DFT results

amorphous In-Ga-Zn oxide (In:Ga:Zn = 1:1:4), O atom (bonded to 1 In, 1 Ga and 2 Zn; 3.47 Å from the defect) at interstitial H (charge +1; as a hydroxyl; nearest metals Zn at 2.5 Å, In at 2.6 Å, Ga at 2.7 Å, In at 2.8 Å and Zn at 2.9 Å) by r²SCAN (remark: such values missed their lab check; a learned potential made the glass) → quadrupole coupling C_Q of ¹⁷O 3.30 MHz, field-gradient asymmetry η 0.67